At the LDA level, a tantalum-on-zirconium substitution in ordered Hf0.5Zr0.5Mo2 in F-43m (1-in-4 replacement) (remark: doubtful: it includes the strain energy of another functional's geometry) shows a substitution energy of 0.6 eV.
At the PBE+D3(BJ) level, a sheet of Ga2TeSe in P-3m1 (2 layers) (remark: doubtful) shows an electron affinity of 4.5 eV.
At the r2SCAN level, Bi2P2Te3 in C2/m shows a theoretical band gap of 0.0 eV.
According to r2SCAN, a titanium-on-tantalum substitution in ordered Ta0.2Nb0.8N in P-6m2 (1-in-4 replacement) has a substitution energy of -0.5 eV.
At the PBEsol level, Hf3AlN in Cmcm shows a formation energy of -1.0 eV per atom.
According to LDA, Heusler FeCo2In in Fm-3m (remark: doubtful: it includes the strain energy of another functional's geometry) has a formation energy of 0.1 eV per atom.
According to r2SCAN, the (100) facet of CdHgZnTe3 in Imm2 (t_film = 6.7 Å) has a mean distance to the nearest neighbour of 2.713 Å, a distance between the film's outermost nuclei of 5.062 Å and a shortest distance between two atoms of 2.607 Å.
According to PBEsol+D3(BJ), In substituting for Zn (site 2 of 2) in MgZn3O4 in I-42m (1 in 12) (remark: doubtful: it includes the strain energy of another functional's geometry) has a substitution energy of 0.8 eV.